Calculations on CsKSb2STe2Se (space group P1) with DFT (PBEsol) yield a heat of formation of -0.58 eV/atom.

Calculations on Cu2NSr4 (space group I4/mmm) with r2SCAN+SOC yield a heat of formation of -0.17 eV/atom.

Calculations on Pb4SSe4Zn (space group Imm2) with DFT (PBEsol) yield a heat of formation of -0.47 eV/atom.

With r2SCAN meta-GGA, we obtain for Ba2O3Zn (space group Immm) a heat of formation of -2.33 eV/atom.